1. extra hydrogen atom in an interstitial position near the SiO2/SiC(1-100) boundary (4H polytype), 2.0 Å into the 4H-SiC from interface 1, bonded to 1 C + 1 Si at charge +1, bonded to 1 C at charge -1: HISS (remark: one site in one model; the same calculation in HSE06 missed its lab check) trap energy ET − EV for the +1/-1 transition, with EV of 4H-SiC 2.08 eV
2. near-interface Si dangling bond backed by three C, Al2O3 on 4H-SiC(0001), interface 1 (Al2O3 on the silicon face, (0001), of 4H-SiC), 0.9 Å into the 4H-SiC: HISS (remark: one site in one model; the same calculation in HSE06 failed its lab check) trap energy ET − EV for the +1/0 transition, with EV of 4H-SiC 1.97 eV, trap energy ET − EV for the 0/-1 transition, with EV of 4H-SiC 3.01 eV